Computed values

We ran r2SCAN on r2SCAN+rVV10 geometries on the reaction Sr-O + HF → Sr-F + H-O of one molecule with one Sr-O bond in vitreous SrTiO3 (one representative site: d(Sr–O) = 2.65 Å, attacked Sr neighbors 7 O, leaving O neighbors 1 Ti + 3 Sr, ∠Sr–O–X = 101°, 116°, 125° from this bond) (remark: the same calculation in r2SCAN+rVV10 missed its lab check on reaction energies; a learned potential made the glass; other bonds change too; the search is unsure in glasses with a metal; the molecule falls apart with no barrier) and found that its ΔEr with respect to the isolated gas molecule and the empty glass host (exothermic if < 0) is -0.89 eV.
We ran RPBE//rev-vdW-DF2 on the SiH3CH3* → SiH2CH3* + H* step on Si-terminated NiSi2(111) at a CH3 precoverage of 5.2 nm⁻² (A = 1.15 nm²) (remark: not checked against measurements) and found that its ΔrE for separately adsorbed species is -0.07 eV.
When the reaction CH3NHCH* → CH3NHC* + H* on Co/Si-terminated CoSi2(110) is calculated with RPBE//rev-vdW-DF2 (remark: not checked against measurements), the ΔrE for separately adsorbed species is 0.37 eV.
We ran PBE0-D3(BJ) on r2SCAN+rVV10 geometries on the reaction Ca-O + H2 → Ca-H + H-O of one molecule with one Ca-O bond in vitreous CaMgSi2O6 (one 2.33 Å bond picked as representative, attacked Ca with 8 O and leaving O with 1 Si + 1 Mg + 2 Ca at 84°/91°/140° to the bond) (remark: the same calculation in r2SCAN+rVV10 missed its lab check on reaction energies; a learned potential made the glass; other bonds change too; the search is unsure in glasses with a metal) and found that its ΔEr with respect to the isolated gas molecule and the empty glass host (exothermic if < 0) is 1.84 eV.
When the elementary step cyclo[CH(SiH2)CHCHCHCH]* → cyclo[CH(SiH)CHCHCHCH]* + H* on tetragonal MoSi2(110) with mixed Mo/Si termination is calculated with RPBE//rev-vdW-DF2 (remark: not checked against measurements), the ΔrE for separately adsorbed species is 0.17 eV.
When the etch step (*AsH)(*Cl)InCl2 → the surface without it + InCl3(g) (InCl3 leaving; once the site has reacted with 3 HCl) on adsorbate-free InAs(110) (cell area 1.57 nm²) is calculated with RPBE//r2SCAN+rVV10 (remark: not checked against measurements; it's only for a move to another site), the ΔE_rxn (to adsorbed products) is 0.00 eV.
We ran r2SCAN+rVV10 on the etch step (*Ge)2(*GeI)GeI + F2(g) → (*Ge)2GeIF + *GeIF (F2 breaking the Ge-Ge dimer bond) on I-terminated Ge(100)-(2×1) (one I per dimer atom) (in-plane cell area of 1.28 nm²) (remark: not checked against measurements) and found that its energy of reaction (infinitely separated reactants to product) is -5.22 eV and its reaction energy from separated reactants to product at the most favorable site found is -5.30 eV.
We ran r2SCAN on r2SCAN+rVV10 geometries on the reaction Si-O + CH3OH → Si-OCH3 + H-O of one molecule with one Si-O bond in vitreous HfSiO4 (for one 1.6 Å Si–O bond chosen for its low-energy transition state, attacked Si coordinated by 4 O, leaving O by 2 Si, Si–O–Si angle 130°) (remark: the same calculation in r2SCAN+rVV10 missed its lab check on reaction energies; a learned potential made the glass; the search is unsure in glasses with a metal; the molecule splits at another bond first; the attacked bond doesn't fully break) and found that its ΔEr with respect to the isolated gas molecule and the empty glass host (exothermic if < 0) is -0.35 eV.
We ran HSE06-D3(BJ)//r2SCAN+rVV10 on the etch step (*Si)(*SiH)SiF2 + F2(g) → (*Si)SiF3 + *SiHF (F2 breaking the Si-Si chain bond; once the site has reacted with 1 HF) on hydrogen-terminated silicon (110) with one Si-H bond per top-layer atom (in-plane cell area of 1.25 nm²) (remark: not checked against measurements; the molecule's second half may instead land elsewhere or escape) and found that its energy of reaction (infinitely separated reactants to product) is -7.34 eV.
We ran RPBE//rev-vdW-DF2 on cyclo[C(CH3)CH2CH2CH2CH2]* → cyclo[C(CH3)CH2CH2CH2CH]* + H* on the Si-terminated HfSi(210) surface (b < c < a setting) (remark: not checked against measurements) and found that its ΔrE for separately adsorbed species is -0.11 eV.
When the reaction Ni(tmeda)(CH3)Cl* → Ni(tmeda)Cl* + CH3* on Al-terminated NiAl(100) (tmeda: tetramethylethylenediamine) is calculated with rev-vdW-DF2 (remark: this method puts whole depositions too far uphill; a bond is so stretched that an adsorbate may be little more than its pieces), the ΔrE for separately adsorbed species is -1.35 eV.
We ran r2SCAN+rVV10//rev-vdW-DF2 on the reaction SiH4* + Cl* → SiH3* + HCl* on Ni-terminated δ-Ni2Si(100) (axes b < a < c) precovered with 5.7 Cl per nm² (A = 1.05 nm²) (remark: not checked against measurements; an adsorbed state may be short-lived) and found that its ΔrE for separately adsorbed species is 0.40 eV.